Calculated properties

r2SCAN+rVV10 predicts that In2PtPd3Te6 in P-3m1, No. 164 has a mean Bader charge (Pd) of -0.35 e, a mean Bader charge (Pt) of -0.41 e, a mean Bader charge (In) of 0.62 e and a mean Bader charge (Te) of 0.03 e. DFT (r2SCAN) predicts that InMg2 in P-1, No. 2 has a mean Bader charge (Mg) of 1.23 e and a mean Bader charge (In) of -2.46 e. DFT (r2SCAN) gives FeCr2C in Pnma, No. 62 a mean Bader charge (Cr) of 0.73 e, a mean Bader charge (Fe) of 0.11 e and a mean Bader charge (C) of -1.57 e. r2SCAN+U gives LiFeV(PO4)2F2 in P1 a mean Bader charge (Li) of 0.92 e, a mean Bader charge (Fe) of 2.10 e, a mean Bader charge (V) of 2.34 e, a mean Bader charge (P) of 3.89 e, a mean Bader charge (O) of -1.46 e and a mean Bader charge (F) of -0.73 e. DFT (r2SCAN) predicts that Y2ScSe3 in Immm has a mean Bader charge (Y) of 1.69 e, a mean Bader charge (Sc) of 1.56 e and a mean Bader charge (Se) of -1.65 e. DFT (r2SCAN) gives tricalcium uranate in R-3, No. 148 a mean Bader charge (Ca) of 1.59 e, a mean Bader charge (U) of 2.94 e and a mean Bader charge (O) of -1.29 e. DFT (r2SCAN) predicts that TlKTeF6 in P-31c, No. 163 has a mean Bader charge (K) of 0.91 e, a mean Bader charge (Tl) of 0.91 e, a mean Bader charge (Te) of 2.74 e and a mean Bader charge (F) of -0.76 e. r2SCAN+U gives WIn2O4 in P-3m1, No. 164 a mean Bader charge (In) of 0.87 e, a mean Bader charge (W) of 2.93 e and a mean Bader charge (O) of -1.17 e.